DFT results

- Hf₄AlGeN₂ [P6̄m2]: DFT (r2SCAN) interband contribution to ε2 at 3 eV 15, interband contribution to ε2 at 5 eV 6.4
- CaVNiP2 [I-4m2]: DFT (r2SCAN) V NQCC (absolute value) 3.05 MHz, maximum vanadium nuclear quadrupole resonance (NQR) frequency 0.654 MHz, principal EFG component Vzz at the Ni site 1.98 ×10²¹ V/m², ηQ(Ni) 0.00, Ni NQCC (absolute value) 7.77 MHz, maximum nickel nuclear quadrupole resonance (NQR) frequency 3.89 MHz
- Ba₄YMn₃O₁₂ [R3̄m]: r²SCAN+U number of 5p electrons per barium atom in filled states 5.9, normalized first moment of the occupied Ba 5p projected density of states about EF -10.59 eV, number of 4d electrons per yttrium atom in filled states 1.4, normalized first moment of the occupied Y 4d projected density of states about EF -2.56 eV, number of 3d electrons per manganese atom in filled states 4.8, normalized first moment of the occupied Mn 3d projected density of states about EF -3.50 eV
- CsYCuCl5 [C2/c]: hybrid DFT (HSE06) theoretical E_gap 3.9 eV
- RaSrMn₂O₆ [P6₃/mmc]: r²SCAN+U highest spin moment in any atom-centred sphere 2.57 μ_B, ΔE (lowest non-altermagnetic order minus lowest altermagnetic order) -52 meV per magnetic atom
- Nb6ZnSn [Cmmm]: DFT (r2SCAN) (remark: metallic, and in good metals electrons carry most of the heat) B/G ratio 2.93, P-wave velocity VP 5.33 km s⁻¹, S-wave velocity VS 2.58 km s⁻¹, mean sound velocity vm 2.90 km s⁻¹, Debye temperature θD 331 K, minimum lattice thermal conductivity 0.85 W/m·K
- CHKN₄O [P2₁/c]: r²SCAN+rVV10 principal EFG component Vzz at the K site -1.62 ×10²¹ V/m², ηQ(K) 0.40, K NQCC (absolute value) 2.36 MHz, maximum potassium nuclear quadrupole resonance (NQR) frequency 1.21 MHz, principal EFG component Vzz at the C site 1.65 ×10²¹ V/m², ηQ(C) 0.97
- Tl₂Bi₂USe₆ [C2/m]: r²SCAN+rVV10 magnitude of the U spin magnetic moment with spin-orbit coupling 1.85 μ_B
- NiPO₄ [P2₁/c]: r²SCAN+U total magnetic moment per atom 0.0 μB/atom
- Sr5N2S2 [C2/m]: r²SCAN+rVV10 pressure coefficient of the band gap dE_g/dP 26.7 meV/GPa, theoretical band-gap deformation potential dE_g/d ln V -1.40 eV, theoretical derivative of the smallest direct gap with respect to ln V -1.99 eV, inverse volume compressibility 52.6 GPa
- LiFeInF₆ [P4₂nm]: r²SCAN+U number of 2p electrons per fluorine atom in filled states 5.7, F 2p-band center vs. VBM (occupied states) -5.10 eV
- LaRhSn [Pnma]: DFT (r2SCAN) principal EFG component Vzz at the La site 10.5 ×10²¹ V/m², ηQ(La) 0.09, La NQCC (absolute value) 52.3 MHz, maximum lanthanum nuclear quadrupole resonance (NQR) frequency 11.2 MHz, principal EFG component Vzz at the Rh site 16.0 ×10²¹ V/m², ηQ(Rh) 0.07
- Cs₃NaPu₂Cl₉ [P3̄m1]: r²SCAN+U number of 3p electrons per chlorine atom in filled states 5.5, normalized first moment of the occupied Cl 3p projected density of states about EF -5.21 eV
- MgSnSi₂O₆ [C2/c]: DFT (r2SCAN) bandgap (r2SCAN, SOC not included) 3.61 eV
- La₂Al₇ [P3̄m1]: DFT (r2SCAN) intraband plasma frequency 3.82 eV, r.m.s. Fermi speed 5.59 ×10⁵ m/s, λ × ρ0 21.2 ×10⁻¹⁶ Ω m², ħω_p,min 2.94 eV, Drude plasma energy (maximum over directions) 4.19 eV, figure of merit ρλ along the optimal transport axis 17.6 ×10⁻¹⁶ Ω m²
- Eu₂SiO₄(CO₃) [P1̄]: r²SCAN shifted to the HSE06 gap principal refractive index at 589 nm (axis inclined 13° to c) 1.86, index of refraction at 589 nm along a principal axis tilted 18° from b 2.04, refractive index at 589 nm for light polarized at 24° to a 2.10